Calculated properties

With QSGW, we obtain for monoclinic Ga2Te3 (space group No. 9) an E_g^dir (QSGW) of 2.05 eV.
Calculations on trigonal SrPa2O6 (space group No. 164) with rev-vdW-DF2 yield a net magnetic moment μ of 0.00 μ_B/atom.
Calculations on BiIrO4 (space group C2/c) (double counting: following, bands: r2scan, kelvin: 600) with r²SCAN+DMFT at 600 K yield a relative change in ρ at one-tenth of the assumed scattering rate of 51 %.
With vdW-DF-cx, we obtain for orthorhombic BiInSeS2 (space group No. 62) a formation energy of -0.49 eV/atom.